crystal & space group & system & theory & remark & result \\
\hline
tetragonal PbGeO$_{2}$ & P4/nmm & - & vdW-DF-cx & doubtful: it includes the strain energy of another functional's geometry & ΔH$_{f}$ -1.2 eV atom⁻¹ \\
monoclinic YScSi$_{2}$O$_{7}$ & C2 & +1% (001) biaxial strain & CHGNet 0.3.0 (machine-learned potential) & - & strain energy 1.421 meV per atom; average in-plane stress (tensile positive) 1.794 GPa \\
BiSb$_{5}$Te$_{9}$ & - & isolated sheet, ε$_{xx}$ = +2%, other strain components zero, x ∥ shortest lattice vector & DFT-PBE & - & mean nearest-neighbor separation 3.056 Å; thickness between the outermost atoms 7.417 Å; shortest bond length from Te to its first coordination sphere 2.996 Å; longest Te–neighbour distance in the first coordination sphere 3.263 Å \\
trigonal ordered Mg$_{0.75}$Zn$_{0.25}$O & P3m1 & under biaxial strain of +3% in the (11$\bar{2}$0) plane, other dimensions fixed & PBE0 & - & theoretical band gap E$_{g}$ 4.4 eV \\